Ni2LaP2 (No. 139) | DFT-HSE06 | E_f: -1.1 eV per atom
PbGaZn2Li (No. 119) | DFT-HSE06 | E_f: 0.1 eV per atom
BiSnCuTe (No. 160) | DFT-PBEsol | E_f: 0.0 eV per atom
Al2PtRh (No. 65) | DFT-HSE06 (remark: doubtful: it includes the strain energy of another functional's geometry) | E_f: -1.2 eV per atom
BeInAlTe3Se (P1) | DFT-PBEsol | E_f: -0.4 eV per atom
Sn2AgCa3 (No. 123) | optB86b-vdW (remark: doubtful: it includes the strain energy of another functional's geometry) | E_f: -0.6 eV per atom
HgCd2ZnTe4 (I-4) | MS-B86bl | E_f: -0.4 eV per atom
Ir2RhSc (No. 123) | r2SCAN+rVV10 | E_f: -0.7 eV per atom
VTi4HfN6 (No. 123) | optB88-vdW (remark: doubtful: it includes the strain energy of another functional's geometry) | E_f: -1.9 eV per atom
Al3InO4Cl4 (Fmm2) | rVV10 | E_f: -2.3 eV per atom
KAg2 (Imma) | SOGGA | E_f: 0.2 eV per atom
InZnAgMn (No. 99) | DFT-PBEsol (remark: doubtful: it relaxed to a cell whose proportions differ from the given one's by over 8%) | E_f: 0.1 eV per atom
VCsI3 (No. 194) | MACE-MPA-0 (machine-learned potential) (remark: not the ground state) | E_f: -1.1 eV per atom
N4IBr3Cl4 (No. 2) | r2SCAN+D3(BJ) | E_f: -0.2 eV per atom
GaNi2Lu2 (No. 71) | DFT-PBEsol | E_f: -0.6 eV per atom
InGaV2O8 (C2/m) | SCAN+rVV10 | E_f: -2.4 eV per atom